* missing O atom with 2 F atoms added, near the boundary of amorphous HfO2 on amorphous InGa3Zn2O8, in the amorphous InGa3Zn2O8, 6.3 Å away from interface 1: r²SCAN (remark: one site in one model; not checked against measurements) dissociation energy into 2 separate interstitial F atoms 5.4 Å into amorphous InGa3Zn2O8 (positive if bound), Fermi level at the conduction band minimum of amorphous InGa3Zn2O8 2.23 eV